DFT results

Compound	Case	Method	Remark	Transition level above valence band of Si0.25Ge0.75 (0/-1) [eV]	Transition level below conduction band of Si0.25Ge0.75 (0/-1) [eV]	Transition level above valence band of amorphous SiO2 (0/-1) [eV]	Transition level below conduction band of amorphous SiO2 (0/-1) [eV]
a Ge dangling bond (backed by two Si and one Ge) near the interface of SiO2 on relaxed Si0.25Ge0.75(001)	0.9 Å into the Si0.25Ge0.75 from interface 1	DFT-HSE06	one site in one model; this method failed its lab check on Si and SiC	0.22	0.61	4.57	2.90